| crystal | symmetry | case | theory | remark | result |
|---|---|---|---|---|---|
| scheelite-type SrMoO4 | I41/a | (001) surface | RPBE | relaxed again to a volume 8% larger than its try's | adsorption energy of H by RPBE 1.08 eV |
| tetragonal Lu₂Re₃Si₅ | P4/mnc | - | DFT (r2SCAN) | - | bulk modulus 183 GPa |
| hexagonal Rb₃OI | P6₃/mmc | - | the study of doping limits (r2SCAN+rVV10, against HSE06's band edges) | - | n-type doping limit below the conduction-band bottom -0.48 eV; p-type doping limit above the valence-band top -0.07 eV |
| La7Nb24VO72 | P1 | - | DFT (r2SCAN) | - | formation energy -3.07 eV per atom |